Computed values

According to Boltzmann equation in r2SCAN, with Ti's mass set to 54.9, TiGe7O16 (Cmmm) (temperature: 300, mass of: Ti, mass: 54.9) has a four-phonon scattering fraction for heat-carrying modes at room temperature from the Boltzmann transport equation with r2SCAN and an altered atomic mass for one element of 3.7 %, a κ-weighted median phonon MFP at room temperature with mass substitution on one element (Boltzmann transport, r2SCAN meta-GGA) of 71.2 nm, a BTE-calculated LTC along the a axis at room temperature using r2SCAN with one element assigned a different mass of 24.96 W/(m K), a κL along b at room temperature (r2SCAN, phonon BTE, modified mass for one element) of 24.86 W/(m K) and a r²SCAN Boltzmann transport lattice thermal conductivity κ_lat along c at room temperature with an artificial mass for one element of 30.88 W/(m K).